Calculated properties

When Tl2FeSbF6 in P2_1/m, #11 is calculated with r2SCAN+U+rVV10, the average Tl Bader charge is 0.84 e, the average Fe Bader charge is 1.60 e, the average Sb Bader charge is 1.56 e and the average F Bader charge is -0.81 e. When Li3PbF7 in Cm, #8 is calculated with r²SCAN, the average Li Bader charge is 0.93 e, the average Pb Bader charge is 2.51 e and the average F Bader charge is -0.75 e. We ran r²SCAN on Ca2Au5Al3 in Cmc21 and found that its average Ca Bader charge is 1.41 e, its average Au Bader charge is -1.51 e and its average Al Bader charge is 1.58 e. When C4H14Br2N2NiO6 in P21/c is calculated with r2SCAN+U+rVV10, the average N Bader charge is -1.14 e, the average H Bader charge is 0.41 e, the average Ni Bader charge is 1.43 e, the average C Bader charge is 1.01 e, the average O Bader charge is -1.25 e and the average Br Bader charge is -0.73 e. We ran r²SCAN on Li4Mg2HgGa in P-4m2 and found that its average Li Bader charge is 0.85 e, its average Mg Bader charge is 1.24 e, its average Hg Bader charge is -2.87 e and its average Ga Bader charge is -2.98 e. We ran r2SCAN+rVV10 on NH4Eu(SO4)2 in P21/c and found that its average N Bader charge is -1.16 e, its average H Bader charge is 0.51 e, its average Eu Bader charge is 2.23 e, its average S Bader charge is 4.08 e and its average O Bader charge is -1.41 e. When Hf2FeCo in P4/mmm, #123 is calculated with r²SCAN, the average Hf Bader charge is 1.33 e, the average Fe Bader charge is -1.32 e and the average Co Bader charge is -1.33 e. We ran r²SCAN on Ti4C in R-3m, #166 and found that its average Ti Bader charge is 0.51 e and its average C Bader charge is -2.05 e.